DFT results

With r²SCAN+D3(BJ), we obtain for C4H5N3O5 (space group P-1, triclinic) (remark: without LO-TO splitting) a highest zone-center phonon of 3619 cm-1.
With vdW-DF3-opt2, we obtain for NbAu2 (space group P6/mmm, hexagonal) (-3% (11-20) biaxial strain) (remark: doubtful) a mean Fermi velocity of 5.601 10⁵ m/s.
Calculations on Hg3Cd3SSe5 (space group P3m1, trigonal) with Stillinger-Weber (force field) yield a volume of 27.4 Å³/atom.
With HSE, we obtain for epsilon-bismuth oxide (under uniaxial strain of +1% in the [100] direction) a calculated band gap of 3.26 eV. In the lab, unstrained Bi2O3 (P21/c) shows a band gap of 2.8 eV (approximate).
With GGA-PBEsol, we obtain for CoAg3Cu2 (space group C2/m, monoclinic) (parallel spins) a magnetic moment of 0.25 μB/atom.
With SOGGA11, we obtain for ScFeGe (space group I4/mmm) (no spin) a density of states within about 0.4 eV of the Fermi level of 0.762 states/eV per atom and an energy relative to the ferromagnetic start of 2.20 meV per Fe atom.
With MACE-MPA-0+D3(BJ) (machine-learned potential), we obtain for NbSeBr2 (space group C2, monoclinic) (remark: doubtful: it relaxed to a cell whose proportions differ from the given one's by over 8%) a volume of 26.5 Å³/atom.
With RPA@r²SCAN, we obtain for SrGeS3 (space group Pm-3m, cubic) a formation energy of -0.94 eV/atom.
Calculations on Ti3VC2P2 (space group P-3m1) (+3.6% uniaxial strain along [0001], other dimensions held) with HSE yield a calculated band gap of 0.00 eV.
With BEEF-vdW, we obtain for Li2HgSiS3Se (space group Cm, monoclinic) a hole mass (harmonic mean over directions) of 1.536 m_e.
With r²SCAN, we obtain for Ru4PtNi (space group Cm, monoclinic) (ordering with Cm symmetry, 38% of pairs unlike) a density of states within about 0.4 eV of the Fermi level of 1.151 states/eV per atom and an energy relative to the Amm2 order of 10.38 meV/atom.
Calculations on ordered AlGeTe0.75S0.25 (space group Pm, monoclinic) with PET-OMat-S+D3(BJ) (machine-learned potential) yield a bulk modulus of 26 GPa.
Calculations on SrLaAgSe3 (space group C2/m, monoclinic) (-1.5% (010) biaxial strain) with HSE yield a volume of 27.6 Å³/atom.
With r²SCAN+rVV10, we obtain for CBr2S4 (space group Pna21) an electron effective mass of 0.54 m_e.
Calculations on MoPd8 (space group I4/mmm) (-0.75% biaxial strain in the (001) plane) with MEAM (force field) yield a volume of 14.7 Å³/atom.
With LDA (VWN), we obtain for Nb3B4 (space group Immm, orthorhombic) a density of states within about 0.2 eV of the Fermi level of 0.297 states/eV per atom.
With SCAN0, we obtain for Fr4AuBr3 (space group Cmmm, orthorhombic) a calculated smallest direct gap of 4.866 eV and a median energy of the optical transitions of 10.13 eV.
With r²SCAN, we obtain for Cs2TlCl5 (space group I4mm) a formation energy of -1.62 eV/atom.
With r²SCAN+rVV10, we obtain for ordered InSe0.75S0.25 (space group P3m1, trigonal) (remark: doubtful: it includes the strain energy of another functional's geometry) a formation energy of -0.67 eV/atom.
With HSE, we obtain for Co5Al4Sn (space group P4/mmm) a calculated band gap of 0.00 eV.
With PET-OMat-S (machine-learned potential), we obtain for Ru4RhNi (space group P3m1, trigonal) (P = 2.5 GPa) a volume of 13.3 Å³/atom.
With SevenNet-0 (machine-learned potential), we obtain for InCuO (space group P2_1/m, monoclinic) (remark: doubtful: it relaxed to a cell whose proportions differ from the given one's by over 8%) a volume of 16.7 Å³/atom.
Calculations on CuCdAlTe3 (space group Cm) with vdW-DF-cx yield a volume of 30.0 Å³/atom.
Calculations on MgHgTe2 (space group Pmn21) (+1.5% uniaxial strain along [010]) with r²SCAN yield an electron effective mass of 0.11 m_e.
Calculations on ordered Mg0.25Cd0.75S0.25Se0.75 (space group P3m1, trigonal) with r²SCANh yield a calculated band gap of 2.07 eV.
With SCAN, we obtain for Ge2Si (space group I4/mmm, tetragonal) (initial space group I4/mmm) a volume of 19.3 Å³/atom.
With r²SCAN, we obtain for ordered Cs0.75Na0.25Te (space group Immm, orthorhombic) (under uniaxial strain of -1.6% in the [001] direction) a calculated smallest direct gap of 0.960 eV.
Calculations on Rb2GeBr2I2 (space group I4/mmm, tetragonal) (-1% (001) biaxial strain) with HSE yield a lattice constant a of 5.480 Å, a lattice constant c of 18.58 Å, a density of 3.911 g/cm³, a mean distance to the nearest neighbour of 3.099 Å, a shortest distance from Ge to its first shell of neighbours of 2.740 Å and a longest distance from Ge to its first shell of neighbours of 3.022 Å.
With HSE, we obtain for FeRuPt4Ni4 (space group P4mm) (+1.5% biaxial strain in the (110) plane) a density of states within about 0.2 eV of the Fermi level of 0.408 states/eV per atom, a spin polarisation near the Fermi level of -6.46 % and a largest spin moment on one atom of 3.432 μB.
With r²SCAN, we obtain for C2CuN2Se2 (space group C2/m, monoclinic) (P = 0.5 GPa) a magnetic moment of 0.09 μB/atom.
With r²SCAN, we obtain for CsScS2 (space group P6_3/mmc, hexagonal) (P = 2 GPa) an electron effective mass of 0.55 m_e.
With SevenNet-l3i5 (machine-learned potential), we obtain for Y2Pd4In3 (space group P-3m1, trigonal) an elastic constant C11 of 137.8 GPa, an elastic constant C12 of 94.23 GPa, an elastic constant C13 of 72.09 GPa, an elastic constant C33 of 119.6 GPa and an elastic constant C44 of -204.6 GPa.